ZnNi2Mn in Fm-3m; HSE06; density of states within about 0.2 eV of the Fermi level: 0.184 states/eV per atom; spin polarisation near the Fermi level: 28.55 %; largest spin moment on one atom: 3.987 μB
Ir4Pt5 in I4/mmm, (100) surface, 4.1 Å film; HSE06; density of states within about 0.2 eV of the Fermi level: 0.752 states/eV per atom